Simulation summary

a learned potential predicts that glassy Si24.1Ta9.4O56.6N10 has a mass density of 3.810 g/cc, a number density of 67.18 atoms/nm³ and an average cation coordination number of 4.297. r2SCAN+rVV10 predicts that amorphous Al41Hf36Zr23 oxynitride with 38% N (remark: a learned potential made the glass) has a mass density of 6.491 g/cc, an elastic modulus (E) of 157 GPa, an average cation coordination number of 5.30, an average nearest-neighbor bond length of 2.041 angstrom and a per-atom formation energy of -2.70 eV/atom. r2SCAN+rVV10 gives glassy silicon-tellurium (11 at.% Si and 89 at.% Te) (remark: a learned potential made the glass) a mass density of 5.333 g/cc, an elastic modulus (E) of 18.5 GPa, an average CN of 2.41, an average nearest-neighbor bond length of 2.741 angstrom and a per-atom formation energy of 0.0930 eV/atom. r2SCAN+rVV10 gives glassy Al20Ba9.6P8.8O61.6 (remark: a learned potential made the glass) a mass density of 3.607 g/cc, an elastic modulus (E) of 58.0 GPa, an average cation coordination number of 5.13, an average nearest-neighbor bond length of 2.154 angstrom and a per-atom formation energy of -3.10 eV/atom. a learned potential gives glassy antimony-tellurium (19 at.% Sb and 81 at.% Te) a mass density of 6.078 g/cc, a number density of 28.94 atoms/nm³ and a mean coordination number (MCN) of 3.072. r2SCAN+rVV10 gives glassy Al18.8Zr12.1La8.2O52.9N7.9 (remark: a learned potential made the glass) a mass density of 4.791 g/cc, an elastic modulus (E) of 121 GPa, an average cation coordination number of 5.49, an average nearest-neighbor bond length of 2.126 angstrom and a per-atom formation energy of -3.21 eV/atom. r2SCAN+rVV10 gives glassy AsTe (remark: a learned potential made the glass) a mass density of 5.349 g/cc, an elastic modulus (E) of 20.0 GPa, an average CN of 2.55, an average nearest-neighbor bond length of 2.633 angstrom and a per-atom formation energy of 0.122 eV/atom. r2SCAN+rVV10 gives glassy Si31.3Ca3.1O65.6 (remark: a learned potential made the glass) a mass density of 2.338 g/cc, an elastic modulus (E) of 70.3 GPa, an average cation coordination number of 4.15, an average nearest-neighbor bond length of 1.716 angstrom and a per-atom formation energy of -3.01 eV/atom. r2SCAN+rVV10 gives glassy Ta19.3Ti9.3Hf1.5O69.9 (remark: a learned potential made the glass) a mass density of 6.618 g/cc, an elastic modulus (E) of 93.5 GPa, an average cation coordination number of 5.58, an average nearest-neighbor bond length of 1.952 angstrom and a per-atom formation energy of -3.13 eV/atom. r2SCAN+rVV10 gives glassy Hf24.1Ta4.6Si3.9O67.4 (remark: a learned potential made the glass) a mass density of 8.394 g/cc, an elastic modulus (E) of 134 GPa, an average cation coordination number of 5.98, an average nearest-neighbor bond length of 2.044 angstrom and a per-atom formation energy of -3.52 eV/atom. r2SCAN+rVV10 gives glassy Si14.5Al11.9B10.8O62.9 (remark: a learned potential made the glass) a mass density of 2.391 g/cc, an elastic modulus (E) of 66.9 GPa, an average cation coordination number of 3.82, an average nearest-neighbor bond length of 1.620 angstrom and a per-atom formation energy of -2.88 eV/atom. r2SCAN+rVV10 predicts that glassy germanium-silicon-arsenic-tellurium (17 at.% Ge, 10 at.% Si, 19 at.% As and 54 at.% Te) (remark: a learned potential made the glass) has a mass density of 5.039 g/cc, an elastic modulus (E) of 22.0 GPa, an average CN of 2.73, an average nearest-neighbor bond length of 2.587 angstrom and a per-atom formation energy of 0.0523 eV/atom. a learned potential gives glassy Si19.3Mg15.1Ta3.4O62.2 a mass density of 3.161 g/cc, a number density of 75.54 atoms/nm³ and an average cation coordination number of 4.453. r2SCAN+rVV10 gives glassy Zn23.1Ge12.8Mg3.9Ga3O57.2 (remark: a learned potential made the glass) a mass density of 4.978 g/cc, an elastic modulus (E) of 88.3 GPa, an average cation coordination number of 4.42, an average nearest-neighbor bond length of 1.927 angstrom and a per-atom formation energy of -1.79 eV/atom. r2SCAN+rVV10 gives glassy tin-tellurium (13 at.% Sn and 87 at.% Te) (remark: a learned potential made the glass) a mass density of 5.868 g/cc, an elastic modulus (E) of 20.5 GPa, an average CN of 2.66, an average nearest-neighbor bond length of 2.920 angstrom and a per-atom formation energy of 0.0487 eV/atom. r2SCAN+rVV10 predicts that glassy Ta16.8Si13.7O69.5 (remark: a learned potential made the glass) has a mass density of 5.230 g/cc, an elastic modulus (E) of 77.0 GPa, an average cation coordination number of 4.82, an average nearest-neighbor bond length of 1.824 angstrom and a per-atom formation energy of -2.99 eV/atom.